Computed values

amorphous InGaZnO4 of low density (4.75 g/cm³), In atom (neighbours O at 2.11, 2.13, 2.20, 2.24, 2.25 and 2.38 Å; nearest metal Ga at 3.04 Å; 3.68 Å from the defect) at interstitial H (charge 0; as a hydroxyl; nearest metals Ga at 2.4 Å, Zn at 2.6 Å, In at 2.7 Å, Ga at 3.2 Å and Zn at 3.2 Å); LAK on r²SCAN geometries (remark: not checked against measurements; a learned potential made the glass; it may ionize in a larger cell; the isotropic part lacks core polarization); isotropic hyperfine constant A_iso of ¹¹⁵In 192 MHz; ¹¹⁵In hyperfine interaction along the principal axis of weakest coupling 191 MHz; ¹¹⁵In hyperfine interaction along the principal axis of second-strongest coupling 192 MHz; strongest principal hyperfine coupling to the indium-115 nucleus 194 MHz